First-principles data

atomic C on the W(100) surface (1.2 C atoms/nm², most stable site) was studied in rev-vdW-DF2, where its C height above the topmost atoms of the clean surface equals 0.60 angstrom, its d_min(C–W) equals 2.17 angstrom and its atoms-in-molecules (AIM) charge of carbon equals -1.37 e.